Calculated properties

Formula	Symmetry	System	Theory	Remark	Result
HfO<sub>2</sub>/SiO<sub>2</sub>/Si(110)	-	O atom (bonded to 2 Si at 1.60 Å with an angle of 153°; 2.3 Å from the defect's centre; 1.9 Å into the amorphous SiO2 from the SiO2/HfO2 interface nearest the channel's lower face) at interstitial H (charge -1; 0.6 Å into the amorphous SiO2 from the SiO2/HfO2 interface nearest the channel's lower face) in a stack	r2SCAN ΔSCF on HSE06 geometries	atoms' shifts narrowly missed their lab check; one small model of the interface	core-level O 1s binding-energy shift (relative to the same atom without the defect) -0.74 eV
SiO<sub>2</sub>/Si(110) stack	-	O atom (bonded to 2 Si at 1.60 to 1.72 Å with an angle of 138°; 3.4 Å from the defect's centre; 0.1 Å into the amorphous SiO2 from the interface) at interstitial H (charge -1; 2.6 Å into the Si from the interface) in a stack	PBEsol ΔSCF on HSE06 geometries	atoms' shifts narrowly missed their lab check; one small model of the interface	core-level O 1s binding-energy shift (relative to the mean line inside the amorphous SiO2 without the defect) -2.17 eV; initial-state part of the O 1s shift (relative to the mean line inside the amorphous SiO2 without the defect) -0.96 eV; final-state (screening) part of the O 1s shift (relative to the mean line inside the amorphous SiO2 without the defect) -1.21 eV
hydroxylated hexagonal La2O3(0001), with 10.0 OH per nm²	-	surface O atom (bonded to H and 2 La, and to Al of the adsorbate; donating an H bond to O; 0.1 Å above the adsorbate-free surface's top heavy atom) beside the adsorbed product of the step O-AlMe2* + H2O → O-AlMe(OH)* + CH4 (earlier: AlMe3 monomer binds at O-H and loses Me as CH4), coverage 0.83 per nm²	PBEsol ΔSCF on r2SCAN+rVV10 geometries	its lab check passed, but had no case like this; one of several forms of this termination; the surface is metastable, as it has a lower form; the substrate's O line converged slowly; the product may have lower forms; a little less sure, as it converged slowly	core-level O 1s binding-energy shift (relative to the substrate's own line) 2.92 eV
In-Ga-Zn oxide (amorphous, 1:3:2 metal atomic ratio)	-	O atom (neighbours Ga at 1.84 Å (which has 4 O), Zn at 1.98 Å (4 O), Ga at 2.01 Å (5 O), Zn at 2.16 Å (5 O)), pristine structure from quench run 6	LAK ΔSCF on r2SCAN geometries	not checked against measurements; a learned potential made the glass	core-level O 1s binding-energy shift (relative to its element's mean in the defect-free film) 0.41 eV
m-HfO<sub>2</sub>	-	Hf-site Ba adjacent to Hf-site Zr (Ba<sub>Hf</sub>–Zr<sub>Hf</sub>), charge -2, atom: O with 1 Zr at 1.93 Å, 1 Hf at 2.05 Å and 1 Ba at 2.40 Å, 1.9 Å from the defect	PBEsol ΔSCF on r2SCAN geometries	such values missed their lab check	core-level O 1s binding-energy shift (relative to the same site in the perfect crystal) -0.99 eV; core-level O 1s binding-energy shift (relative to the mean over O's sites in the perfect crystal) -1.23 eV
o-Hf<sub>0.5</sub>Zr<sub>0.5</sub>O<sub>2</sub> layer with a TiN(111) electrode on each side	-	O atom (bonded to 1 Zr at 2.02 Å and 3 Ti at 2.09 to 2.11 Å; 3.0 Å from the defect's centre; 1.1 Å outside the electrode's outer plane that the polarization points towards) at interstitial N (1.4 Å outside the electrode's outer plane that the polarization points towards) in a stack	LAK ΔSCF on r2SCAN geometries	atoms' shifts narrowly missed their lab check; one small model of the interface; the stack's own moments are left out	core-level O 1s binding-energy shift (relative to the same atom without the defect) -0.08 eV
amorphous In-Ga oxide (In:Ga = 1:1)	-	O atom (neighbours In at 2.04 Å (which has 5 O), In at 2.05 Å (5 O), In at 2.22 Å (5 O); 2.55 Å from the defect) at an O vacancy holding one H (charge -1; as H on metal; the missing O was bonded to 3 In and 1 Ga; nearest metals In at 1.6 Å, Ga at 1.7 Å, In at 2.4 Å, In at 2.4 Å and Ga at 3.6 Å)	LAK ΔSCF on r2SCAN geometries	not checked against measurements; a learned potential made the glass; metals trap two of the electrons, and in HSE06 such forms are almost never as stable as charge +1; without the cell's charged background, about 0.2 eV higher per unit of positive charge	core-level O 1s binding-energy shift (relative to its element's mean in the defect-free film) -0.71 eV
amorphous Hf0.5Zr0.5O2 on amorphous SiO2	-	O atom (bonded to 2 Si at 1.71 to 1.76 Å and 1 Zr at 2.16 Å; 1.5 Å from the defect's centre; 0.7 Å into the amorphous SiO2 from the interface) at an O vacancy (charge +2; 0.3 Å into the amorphous Hf0.5Zr0.5O2 from the interface) in a stack	HSE06 ΔSCF	atoms' shifts narrowly missed their lab check; one small model of the interface; includes a wider rearrangement of the stack; atoms move off their sites; includes this model's interface dipole	core-level O 1s binding-energy shift (relative to the mean line inside the amorphous Hf0.5Zr0.5O2 without the defect) 3.73 eV
amorphous InGaO_x (In/Ga = 1/5)	-	O atom (of a hydroxyl; neighbours Ga at 2.02 Å (which has 5 O), Ga at 2.03 Å (5 O); H at 0.973 Å; 0.97 Å from the defect) at interstitial H (charge -1; as a hydroxyl; nearest metals Ga at 2.3 Å, Ga at 2.5 Å, Ga at 2.6 Å, Ga at 2.7 Å and Ga at 2.9 Å)	LAK ΔSCF on r2SCAN geometries	a learned potential made the glass; metals trap two of the electrons, and in HSE06 such forms are almost never as stable as charge +1; includes a lasting rearrangement of the glass; without the cell's charged background, about 0.2 eV higher per unit of positive charge	core-level O 1s binding-energy shift (relative to its element's mean in the defect-free film) 0.66 eV
a-In<sub>2</sub>O<sub>3</sub>	-	O atom (neighbours In at 2.04 Å (which has 4 O), In at 2.07 Å (5 O), In at 2.13 Å (5 O); 2.83 Å from the defect) at an O vacancy (charge +2; the missing O was bonded to 3 In; nearest metals In at 2.3 Å, In at 2.4 Å, In at 3.3 Å, In at 3.4 Å and In at 4.0 Å)	HSE06 ΔSCF on r2SCAN geometries	not checked against measurements; a learned potential made the glass; includes a lasting rearrangement of the glass; without the cell's charged background, about 0.2 eV higher per unit of positive charge	core-level O 1s binding-energy shift (relative to its element's mean in the defect-free film) 0.60 eV
nitrided SiO<sub>2</sub> layer on the basal faces of 4H-SiC	-	O atom (bonded to 1 C at 1.42 Å and 1 Si at 1.62 Å with an angle of 138°; 3.0 Å from the defect's centre; 0.6 Å into the amorphous SiO2 from the interface at the C face (000-1) of 4H-SiC) at interstitial H (charge +1; 0.2 Å into the amorphous SiO2 from the interface at the C face (000-1) of 4H-SiC) in a stack	HSE06 ΔSCF	atoms' shifts narrowly missed their lab check; one small model of the interface	core-level O 1s binding-energy shift (relative to the same atom without the defect) 0.51 eV
amorphous InZnO_x (In/Zn = 5/1)	-	O atom (neighbours Zn at 1.99 Å (which has 4 O), In at 2.10 Å (5 O), In at 2.20 Å (5 O), In at 2.38 Å (5 O); 3.97 Å from the defect) at an O vacancy (charge +2; the missing O was bonded to 4 In; nearest metals In at 2.2 Å, In at 2.2 Å, In at 2.4 Å, In at 2.4 Å and In at 3.0 Å)	LAK ΔSCF on r2SCAN geometries	not checked against measurements; a learned potential made the glass; without the cell's charged background, about 0.2 eV higher per unit of positive charge	core-level O 1s binding-energy shift (relative to its element's mean in the defect-free film) 0.71 eV
all-amorphous Al<sub>2</sub>O<sub>3</sub>-on-InGaZnO<sub>4</sub> stack	-	O atom (bonded to 1 H at 1.00 Å and 3 Ga at 1.95 to 2.12 Å; bonded to the added H; 4.1 Å into the amorphous InGaZnO4 from the interface) at N on O's site with added H (charge +6; 3.7 Å into the amorphous InGaZnO4 from the interface) in a stack	HSE06 ΔSCF	atoms' shifts narrowly missed their lab check; one small model of the interface; includes a wider rearrangement of the stack; an unsure alignment; atoms move off their sites	core-level O 1s binding-energy shift (relative to the same atom without the defect) 3.03 eV
beta-Ga2O3	C2/m	C on O's site next to Ti on Ga's site, charge +1, on the O site with 3 Ga at 1.84 to 1.94 Å and the Ga site with 6 O at 1.94 to 2.07 Å, atom: O with 2 Ga at 1.86 to 2.01 Å and 1 Ti at 1.90 Å, 1.9 Å from the defect	PBEsol ΔSCF on r2SCAN geometries	such values missed their lab check	core-level O 1s binding-energy shift (relative to the same site in the perfect crystal) 0.50 eV; core-level O 1s binding-energy shift (relative to the mean over O's sites in the perfect crystal) 0.28 eV
SiO<sub>2</sub>(101) (α-cristobalite) with 4.9 Si-H per nm²	-	O atom (in OH; bonded to H, and to Si of the surface; accepting an H bond from O) of reacted O3 (split into OH (with H from the slab, on Si) and HO2 (with H from the slab, on Si)), surface coverage 0.61 nm⁻²	HSE06 ΔSCF on r2SCAN+rVV10 geometries	not checked against measurements; other products may be lower	core-level O 1s binding-energy shift (relative to O bonded to O in gaseous O3) -3.09 eV
tetragonal O<sub>3</sub>SrTi	-	Ti-site Ni (Ni<sub>Ti</sub>), charge 0, atom: O with 1 Ni at 1.91 Å, 1 Ti at 1.97 Å and 4 Sr at 2.67 to 2.77 Å, 1.9 Å from the defect	r2SCAN ΔSCF	such values missed their lab check	core-level O 1s binding-energy shift (relative to the same site in the perfect crystal) -0.02 eV; core-level O 1s binding-energy shift (relative to the mean over O's sites in the perfect crystal) -0.03 eV; initial-state part of the O 1s shift (relative to the same site in the perfect crystal) 0.30 eV; final-state (screening) part of the O 1s shift (relative to the same site in the perfect crystal) -0.32 eV
all-amorphous ZrO<sub>2</sub>-on-Al<sub>2</sub>O<sub>3</sub> stack	-	O atom (bonded to 3 Al at 1.72 to 1.88 Å; 1.8 Å from the defect's centre; 3.2 Å into the amorphous Al2O3 from the interface) at an O vacancy (charge +2; 2.0 Å into the amorphous Al2O3 from the interface) in a stack	r2SCAN ΔSCF on HSE06 geometries	atoms' shifts narrowly missed their lab check; one small model of the interface; includes a wider rearrangement of the stack; includes this model's interface dipole	core-level O 1s binding-energy shift (relative to the mean line inside the amorphous ZrO2 without the defect) 1.56 eV
wurtzite AlN	P63mc	O on N's site next to Y on Al's site, charge -1, atom: O with 3 Al at 1.76 to 1.93 Å and 1 Y at 2.18 Å, part of the defect	HSE06 ΔSCF on r2SCAN geometries	such values missed their lab check	core-level O 1s binding-energy shift (relative to O on N's site at charge +1) -3.11 eV
In-Ga-Zn oxide (amorphous, 3:2:1 metal atomic ratio)	-	O atom (of a hydroxyl; neighbours Zn at 1.97 Å (which has 5 O), Zn at 2.16 Å (4 O), In at 2.22 Å (6 O); H at 0.984 Å; 0.98 Å from the defect) at interstitial H (charge +1; as a hydroxyl; nearest metals Zn at 2.4 Å, In at 2.5 Å, Zn at 2.5 Å, Ga at 2.6 Å and Zn at 2.7 Å)	r2SCAN ΔSCF	a learned potential made the glass; without the cell's charged background, about 0.2 eV higher per unit of positive charge	core-level O 1s binding-energy shift (relative to its element's mean in the defect-free film) 1.68 eV
GaN/SiO<sub>2</sub> heterostructure formed on the polar surfaces of GaN	-	O atom (bonded to 1 Si at 1.60 Å and 1 Ga at 1.80 Å with an angle of 118°; 5.2 Å from the defect's centre; 1.1 Å into the amorphous SiO2 from the interface at the Ga face (0001) of GaN) at an O vacancy with added H (charge -1; 0.9 Å into the amorphous SiO2 from the interface at the Ga face (0001) of GaN) in a stack	PBEsol ΔSCF on HSE06 geometries	atoms' shifts narrowly missed their lab check; one small model of the interface; atoms move off their sites	core-level O 1s binding-energy shift (relative to the mean line inside the amorphous SiO2 without the defect) -1.76 eV; initial-state part of the O 1s shift (relative to the mean line inside the amorphous SiO2 without the defect) -0.88 eV; final-state (screening) part of the O 1s shift (relative to the mean line inside the amorphous SiO2 without the defect) -0.88 eV
amorphous In-Ga oxide (In:Ga = 1:2)	-	O atom (of a hydroxyl; neighbours Ga at 1.90 Å (which has 3 O), Ga at 1.94 Å (5 O); H at 0.973 Å; 0.97 Å from the defect) at interstitial H (charge -1; as a hydroxyl; nearest metals Ga at 2.5 Å, Ga at 2.6 Å, In at 2.8 Å, In at 3.0 Å and In at 3.1 Å)	LAK ΔSCF on r2SCAN geometries	a learned potential made the glass; metals trap two of the electrons, and in HSE06 such forms are almost never as stable as charge +1; includes a lasting rearrangement of the glass; without the cell's charged background, about 0.2 eV higher per unit of positive charge	core-level O 1s binding-energy shift (relative to its element's mean in the defect-free film) 1.26 eV
Pt(111)/a-Al<sub>2</sub>O<sub>3</sub>/Pt(111)	-	O atom (bonded to 2 Al at 1.66 to 1.70 Å with an angle of 145°; 4.0 Å into the amorphous Al2O3 from the electrode's outer plane) in a stack	PBEsol ΔSCF on r2SCAN geometries	atoms' shifts narrowly missed their lab check; one small model of the interface; the shift's zero is unsure by a few tenths of an eV	core-level O 1s binding-energy shift (relative to the mean line 3 to 5.5 Å from the metal in the amorphous Al2O3) -0.91 eV; initial-state part of the O 1s shift (relative to the mean line 3 to 5.5 Å from the metal in the amorphous Al2O3) -0.91 eV; final-state (screening) part of the O 1s shift (relative to the mean line 3 to 5.5 Å from the metal in the amorphous Al2O3) 0.00 eV
Al<sub>2</sub>O<sub>3</sub> (amorphous) on Ga<sub>2</sub>O<sub>3</sub>(-201) (β phase)	-	O atom (bonded to 3 Ga at 1.88 to 1.97 Å; 4.8 Å from the defect's centre; 1.4 Å into the β-Ga2O3 from the interface) at an O vacancy (charge 0; 6.0 Å into the β-Ga2O3 from the interface) in a stack	HSE06 ΔSCF	atoms' shifts narrowly missed their lab check; one small model of the interface; the glass has partly ordered	core-level O 1s binding-energy shift (relative to the same atom without the defect) -0.05 eV
fluorinated bixbyite Y<sub>2</sub>O<sub>3</sub>(111) with a bridging fluorine density of 3.1 × 10¹⁴ cm⁻²	-	O atom (in CHO2; bonded to C, and to Y of the surface) of reacted HCOOH (split into CHO2 (on Y) and H (on O)), surface coverage 0.52 nm⁻²	r2SCAN ΔSCF on r2SCAN+rVV10 geometries	not checked against measurements; other products may be lower	core-level O 1s binding-energy shift (relative to O bonded to C in gaseous HCOOH) -1.84 eV; initial-state part of the O 1s shift (relative to O bonded to C in gaseous HCOOH) -0.08 eV; final-state (screening) part of the O 1s shift (relative to O bonded to C in gaseous HCOOH) -1.76 eV